First-principles data

At the MACE-MPA-0 (machine-learned potential) level, Ta4Co7Cu in C2/m (+0.5% biaxial strain in the (100) plane) shows an energy relative to the unstrained cell of 0.707 meV/atom and a mean in-plane stress, positive in tension of 1.754 GPa.
At the PET-OMAD-S (machine-learned potential) level, ordered Ge0.1875Si0.8125 in Cm, no. 8 (+0.8% biaxial strain in the (001) plane) shows an energy relative to the unstrained cell of 1.199 meV/atom and a mean in-plane stress, positive in tension of 1.189 GPa.
According to PBE+D3(BJ), rock-salt silver chloride in Fm-3m, no. 225 (+1.6% biaxial strain in the (111) plane) has an energy relative to the unstrained cell of 0.673 meV/atom and a mean in-plane stress, positive in tension of 0.311 GPa.
At the PET-OMat-S (machine-learned potential) level, ordered Hf0.5Zr0.5Si0.5Ge0.5O4 in I-4m2, no. 119 (+1.5% uniaxial strain along [110]) shows an energy relative to the unstrained cell of 1.171 meV/atom and a uniaxial stress, positive in tension of 2.164 GPa.
According to PET-OMAD-S (machine-learned potential), ZrTi2FeNi2 in P21/m, no. 11 (+2% biaxial strain in the (001) plane, other dimensions held) has an energy relative to the unstrained cell of 11.39 meV/atom and a mean in-plane stress, positive in tension of 6.217 GPa.
According to MACE-MPA-0 (machine-learned potential), niobium dioxide in I41/a, no. 88 (+1.5% biaxial strain in the (001) plane, other dimensions held) has an energy relative to the unstrained cell of 6.812 meV/atom and a mean in-plane stress, positive in tension of 5.731 GPa.
According to MACE-MPA-0 (machine-learned potential), GdYO2 in R3m, no. 160 (-1% biaxial strain in the (0001) plane) has an energy relative to the unstrained cell of 2.138 meV/atom and a mean in-plane stress, positive in tension of -1.804 GPa.
At the PET-MAD-S 1.6 (machine-learned potential) level, TiPtSi in Pnma, no. 62 (-1.5% biaxial strain in the (001) plane) shows an energy relative to the unstrained cell of 6.224 meV/atom and a mean in-plane stress, positive in tension of -4.588 GPa.
At the PBE level, tungsten dinitride in Fd-3m, no. 227 (+4.5% uniaxial strain along [001], other dimensions held) shows an energy relative to the unstrained cell of 23.24 meV/atom and a uniaxial stress, positive in tension of 6.372 GPa.
According to PBE, ordered Na0.5Li0.5O4Cl in Amm2, no. 38 (+2.4% biaxial strain in the (100) plane) has an energy relative to the unstrained cell of 0.352 meV/atom and a mean in-plane stress, positive in tension of 0.512 GPa.
According to GFN1-xTB (tight binding), ordered In0.5Ga0.25Al0.25N in P3m1, no. 156 (+0.5% biaxial strain in the (11-20) plane) has an energy relative to the unstrained cell of 0.351 meV/atom and a mean in-plane stress, positive in tension of 0.751 GPa.
According to AM05, rutile tin dioxide (+2% biaxial strain in the (110) plane, other dimensions held) has an energy relative to the unstrained cell of 15.11 meV/atom and a mean in-plane stress, positive in tension of 9.799 GPa.
According to PET-OMat-S+D3(BJ) (machine-learned potential), germanium disulfide in Ibam, no. 72 (-2.4% biaxial strain in the (001) plane) (remark: doubtful: it relaxed to a cell whose proportions differ from the given one's by over 8%) has an energy relative to the unstrained cell of 3.374 meV/atom and a mean in-plane stress, positive in tension of -0.712 GPa.
At the RPBE level, Cu2O in Pn-3m (+0.8% biaxial strain in the (001) plane) shows an energy relative to the unstrained cell of 0.194 meV/atom and a mean in-plane stress, positive in tension of 0.294 GPa.
According to PBE+D3, ordered InP0.8As0.2 in R3m, no. 160 (+3% biaxial strain in the (0001) plane) has an energy relative to the unstrained cell of 17.66 meV/atom and a mean in-plane stress, positive in tension of 3.376 GPa.
At the PBE level, ordered In0.5Ga0.5AlO3 in Cm, no. 8 (+0.5% uniaxial strain along [100]) shows an energy relative to the unstrained cell of 0.065 meV/atom and a uniaxial stress, positive in tension of 0.512 GPa.